DFT results

H-terminated Si(100)-(2×1) (one H per dimer atom), band of the rock of CH3 bonded to Si (mixed with the antisymmetric Si-C stretch of CH3 bonded to Si; the 2nd highest in wavenumber of 3 such; 2 modes per cell) at the reacting site after the step Si-H* + SiMe3Cl → Si-SiMe3* + HCl, 1.2 nm² cell; r2SCAN+rVV10 (remark: not checked against measurements; this method's intensities are noisy on Si and Ge, and weak ones by twofold or more; the product may have lower forms); IR intensity per cell from the dynamic dipole normal to the surface 0.0 km/mol
gas-phase dissociative ionization e⁻ + BH3(PMe3) → BH2(PMe3)⁺ + H + 2 e⁻; r2SCAN-D4//ωB97X-D3(BJ) (remark: not checked against measurements); 0 K thermochemical threshold energy 9.77 eV